{"compound": "wurtzite InN", "system": "K on the In site (K_In)", "method": "r²SCAN", "remark": "this charge state isn't settled", "minimum K–N interatomic distance in charge state +3 [angstrom]": 2.50, "potassium displacement from the lattice site in the +3 charge state [angstrom]": 0.83, "minimum K–N interatomic distance in charge state +1 [angstrom]": 2.50, "potassium displacement from the lattice site in the +1 charge state [angstrom]": 0.02, "minimum K–N interatomic distance in charge state 0 [angstrom]": 2.50, "potassium displacement from the lattice site in the 0 charge state [angstrom]": 0.09}
{"compound": "Al7GaN8", "space_group": "No. 8", "system": "K on the Ga site (K_Ga), an ordered alloy", "method": "DD-RSH-CAM", "minimum K–N interatomic distance in charge state +2 [angstrom]": 2.32, "potassium displacement from the lattice site in the +2 charge state [angstrom]": 0.02, "minimum K–N interatomic distance in charge state +1 [angstrom]": 2.31, "potassium displacement from the lattice site in the +1 charge state [angstrom]": 0.10, "minimum K–N interatomic distance in charge state 0 [angstrom]": 2.29, "potassium displacement from the lattice site in the 0 charge state [angstrom]": 0.17}